Simulation summary

compound, symmetry, system, theory, remark, result, observed
VRh4Pt4, I4/mmm, -, PET-OMat-S (machine-learned potential), without LO-TO splitting, highest optical phonon frequency at Γ 238 1/cm, -
indium(III) oxide (In₂O₃), No. 12, "(001) face, 13.2-Å-thick slab", DFT-r2SCAN, -, ionization potential (IP) 6.72 eV, In2O3 (Ia-3): ionisation energy = 8.15 eV
HfZr₃S₆ (hafnium zirconium sulfide), No. 12, "substitutional Te on the S site (TeS) (site 2 of 2), 1 out of 18", GFN1-xTB (tight binding), "doubtful: the cells may differ in a second way, such as a distortion that only some of them made, so their differences needn't come from the stated change", N(E) within ~0.4 eV of EF 1.912 states/eV per atom, -
Rh-Pd compound Rh₂Pd₇, No. 162, "(101̄0) face, 8.2-Å-thick slab", PET-MAD-S 1.6 (machine-learned potential), -, specific surface energy 2.07 J m-2, -
Fe-Pt compound Fe₃Pt, No. 194, -, MEAM (force field), -, elastic stiffness c44 50.21 GPa; VRH Poisson's ratio 0.367; longitudinal sound velocity vl (polycrystalline) 4.823 km/s; polycrystalline transverse sound velocity 2.213 km/s; Debye temperature from elastic wave velocities 319.2 K, -
Ba₃TiAl₂O₉ (barium titanium aluminum oxide), No. 164, -, MACE-MPA-0 (machine-learned potential), -, formation energy from the elements -2.84 eV/atom, -
Ba-Ag compound Ba₂Ag, No. 157, -, r2SCAN+SOC, -, N(E) within ~0.4 eV of EF 1.150 states/eV per atom, -
Y₅PtTe₄ (yttrium platinum telluride), No. 139, "(110) face, 8.9-Å-thick slab", vdW-DF-cx, -, electron work function 2.99 eV, -
Mo₂STe₃, -, "substitutional Bi on the Te site (BiTe) (site 2 of 3) in a sheet, 1 out of 18", DFT-r2SCAN, -, a-axis length 3.459 Å; lattice constant b 5.976 Å; thickness t measured between outermost atomic centres 3.960 Å; average distance from the impurity site to the 3 nearest atoms 2.873 Å; areal strain based on area per atom -0.137 %, -
CdZnO₂ (cadmium zinc oxide), No. 8, "substitutional In on the Cd site (InCd) (site 4 of 4), 1 out of 8", DFT-r2SCAN, -, ΔE_sub -0.83 eV, -
SrCaNI, R-3m, "(11-20) surface, 7.7 Å film", DFT-HSE06, -, calculated band gap Eg 1.97 eV, -
YWN₃ (yttrium tungsten nitride), No. 26, "(010) face, 17.7-Å-thick slab", HISS, -, calculated smallest direct gap 3.078 eV, -
Ba₄Sb₃ (barium antimonide), No. 220, "substitutional Cs on the Ba site (CsBa), 1 out of 16", DFT (LDA), -, N(E) within ~0.4 eV of EF 1.007 states/eV per atom, -
Ni-Cu-Al compound Ni₂CuAl₂, No. 160, "(112̄0) face, 6.7-Å-thick slab", DFT-HSE06, -, calculated band gap Eg 0.00 eV, -
Al₄Hf₂ZrC₆ (aluminum hafnium zirconium carbide), No. 166, "neutral Zr vacancy defect (VZr), calculated in a cell of 52 atoms", DFT-HSE06, -, N(E) within ~0.4 eV of EF 0.203 states/eV per atom, -
Al₅P₂As₃, No. 5, "substitutional Se on the As site (SeAs) (site 1 of 2), x_Se = 16.7%", rev-vdW-DF2, -, calculated largest spacing between adjacent energy levels near the Fermi level 1.606 eV; calculated energy gap between occupied and unoccupied states 0.000 eV, -